Simulation summary

At the DFT (r2SCAN) level, a neutral O_{i} center in KCrS2 (R3m) (28-atom host supercell) shows a largest shift of a host atom of 0.233 Å.

At the DFT (r2SCAN) level, a neutral He_{i} center in YRuGa5 (P4/mmm) (28-atom host supercell) shows a largest shift of a host atom of 0.093 Å.

According to r2SCAN+D3(BJ), a neutral O interstitial in Hf2Zr2TiSe10 (P3m1) (45-atom cell) has a largest shift of a host atom of 2.548 Å.

According to DFT (r2SCAN), a neutral N_{i} center in CoNi4Cu3 (P2/m) (32-atom host supercell) has a largest shift of a host atom of 0.107 Å.

At the DFT (r2SCAN) level, a neutral H_{i} center in V5Ga3 (I-4m2) (32-atom host supercell) shows a largest shift of a host atom of 0.114 Å.

According to DFT (r2SCAN), a neutral Se interstitial in Zn3S2Se (P3m1) (24-atom cell) has a largest shift of a host atom of 1.476 Å.

At the DFT (r2SCAN) level, a neutral Sr_{i} center in SrInBi2 (P4/mmm) (32-atom host supercell) shows a largest shift of a host atom of 3.434 Å.

At the DFT (r2SCAN) level, a neutral P vacancy in Ba2ScP2 (C2/c) (30-atom cell) shows a largest shift of a host atom of 0.127 Å.